Computed values

When CdI2-type magnesium bromide is calculated with DD-RSH-CAM with spin-orbit coupling, the theoretical excess of the least direct gap over the band gap by DD-RSH-CAM is 0.00 eV.